{"compound": "Lu2MnSe4 spinel", "method": "r2SCAN meta-GGA", "density ρ [g/cm³]": 6.45, "decomposition energy (negative if stable) [meV per atom]": 1, "cohesive energy per atom [eV per atom]": 4.91}
{"compound": "6H-SrMnO3", "space_group": "P63/mmc", "method": "r2SCAN meta-GGA", "density ρ [g/cm³]": 5.59, "decomposition energy (negative if stable) [meV per atom]": 6, "cohesive energy per atom [eV per atom]": 5.33}
{"compound": "SrCa2P2", "space_group": "P-3m1", "method": "r2SCAN meta-GGA", "density ρ [g/cm³]": 2.67, "decomposition energy (negative if stable) [meV per atom]": -42, "cohesive energy per atom [eV per atom]": 3.91}
{"compound": "GaAlP2", "space_group": "P-4m2", "method": "r2SCAN meta-GGA", "density ρ [g/cm³]": 3.23, "decomposition energy (negative if stable) [meV per atom]": 4, "cohesive energy per atom [eV per atom]": 3.93}
{"compound": "ordered Hf0.25Zr0.75N", "space_group": "#187", "method": "r2SCAN meta-GGA", "density ρ [g/cm³]": 8.83, "decomposition energy (negative if stable) [meV per atom]": 31, "cohesive energy per atom [eV per atom]": 7.25, "DOS at the Fermi level [per eV per atom]": 0.12}
{"compound": "Mg4Te3S", "space_group": "Pmm2", "method": "r2SCAN+rVV10", "density ρ [g/cm³]": 3.51, "decomposition energy (negative if stable) [meV per atom]": 44, "cohesive energy per atom [eV per atom]": 3.38}
{"compound": "Ag2 Se1 Sn1 Te2", "space_group": "#36", "method": "r2SCAN+rVV10", "density ρ [g/cm³]": 5.96, "decomposition energy (negative if stable) [meV per atom]": 56, "cohesive energy per atom [eV per atom]": 3.05}
{"compound": "LiPd3In4 intermetallic", "space_group": "#166", "method": "r2SCAN meta-GGA", "density ρ [g/cm³]": 9.28, "decomposition energy (negative if stable) [meV per atom]": 29, "cohesive energy per atom [eV per atom]": 3.47, "DOS at the Fermi level [per eV per atom]": 0.30}
{"compound": "ε-Fe5Al8", "method": "r2SCAN meta-GGA", "density ρ [g/cm³]": 4.81, "decomposition energy (negative if stable) [meV per atom]": 44, "cohesive energy per atom [eV per atom]": 4.21, "DOS at the Fermi level [per eV per atom]": 0.39}
{"compound": "Sc6Se5 (scandium selenide)", "space_group": "#12", "method": "r2SCAN meta-GGA", "density ρ [g/cm³]": 4.72, "decomposition energy (negative if stable) [meV per atom]": 58, "cohesive energy per atom [eV per atom]": 4.96, "DOS at the Fermi level [per eV per atom]": 0.56}
{"compound": "AgMg2F5 (silver magnesium fluoride)", "space_group": "#63", "method": "r2SCAN meta-GGA", "density ρ [g/cm³]": 3.81, "decomposition energy (negative if stable) [meV per atom]": 114, "cohesive energy per atom [eV per atom]": 4.39}
{"compound": "Ba5 O1 S4", "space_group": "#79", "method": "rev-vdW-DF2", "density ρ [g/cm³]": 4.55, "decomposition energy (negative if stable) [meV per atom]": 56}
{"compound": "Sc2CoAgSn2 intermetallic", "space_group": "#156", "method": "r2SCAN+rVV10", "density ρ [g/cm³]": 6.92, "decomposition energy (negative if stable) [meV per atom]": 41, "cohesive energy per atom [eV per atom]": 4.39, "DOS at the Fermi level [per eV per atom]": 0.52}
{"compound": "ReAlGe", "space_group": "I4mm", "method": "r2SCAN+rVV10", "density ρ [g/cm³]": 11.20, "decomposition energy (negative if stable) [meV per atom]": -42, "cohesive energy per atom [eV per atom]": 5.54}
{"compound": "Hf2Ni2Si3 (hafnium nickel silicide)", "space_group": "#12", "method": "r2SCAN meta-GGA", "density ρ [g/cm³]": 9.03, "decomposition energy (negative if stable) [meV per atom]": 176, "cohesive energy per atom [eV per atom]": 5.78, "DOS at the Fermi level [per eV per atom]": 0.52}
{"compound": "Ge1 S3 Sc4", "space_group": "#139", "method": "r2SCAN meta-GGA", "density ρ [g/cm³]": 3.90, "decomposition energy (negative if stable) [meV per atom]": -6, "DOS at the Fermi level [per eV per atom]": 0.37}